DFT results

Compound; System; Functional; Remark; Result
a-SiO2 slab with a surface OH concentration of 4.1 per nm²; reaction O-H* + SiH2I2 → O-SiHI2* + H2 (first ligand exchange), lateral cell size 1.45 nm²; HSE06-D3(BJ)//r²SCAN+rVV10; "not checked against measurements; one patch of a glass that a learned potential made"; "adsorption energy before reaction (negative if bound) -0.97 eV; reaction energy (from the separated reactants to the separated products) -1.24 eV; reaction energy (from the separated reactants to the separated products, at the best site found) -1.47 eV; reaction energy (from the separated reactants to the adsorbed products, before desorption) -1.35 eV; desorption energy of the gaseous product 0.10 eV"
gaseous dicarbonyl(cyclopentadienyl)(ethyl)ruthenium (RuCpEt(CO)2); "C atom (bonded to O and Ru; one of 2 alike), isolated molecule"; r²SCAN ΔSCF on r²SCAN+rVV10 geometries; its lab check passed, but lacked some of these elements; "core-level C 1s binding energy (from the vacuum level, calibrated to one measured line) 292.68 eV; core-level C 1s binding-energy shift (relative to C bonded to 4 H in gaseous CH4) 1.84 eV; initial-state part of the C 1s shift (relative to C bonded to 4 H in gaseous CH4) 3.39 eV; final-state (screening) part of the C 1s shift (relative to C bonded to 4 H in gaseous CH4) -1.55 eV"
the gas-phase ion-pair formation e⁻ + GeClBr3 → GeBr3⁺ + Cl⁻ + e⁻; -; r²SCAN-D4//ωB97X-D3(BJ); not checked against measurements; thermochemical threshold energy at 0 K 8.17 eV
In-Zn-O in the amorphous phase (In:Zn at. ratio 1:3); "Zn atom (bonded to 4 O; 3.51 Å from the defect) at interstitial H (charge -1; as H on metal; nearest metals Zn at 1.7 Å, Zn at 1.7 Å, Zn at 2.5 Å, Zn at 2.7 Å and Zn at 2.8 Å)"; DFT-r2SCAN; "such values missed their lab check; a learned potential made the glass; usually not the lowest form at this charge"; "quadrupole coupling C_Q of ⁶⁷Zn -12.1 MHz; field-gradient asymmetry η 0.27"